crystal  functional  VBO (film − the substrate) [eV]  CBO (film − the substrate) [eV]
LaGaO<sub>3</sub> (100)/BaSrTi<sub>2</sub>O<sub>6</sub> (100) [perovskite (110)]  r2SCAN+rVV10 with HSE06 band edges  -0.17  2.02
trigonal La<sub>2</sub>O<sub>3</sub> (0001)/CaGeN<sub>2</sub> (110)  r2SCAN+rVV10 with HSE06 band edges  -1.25  0.02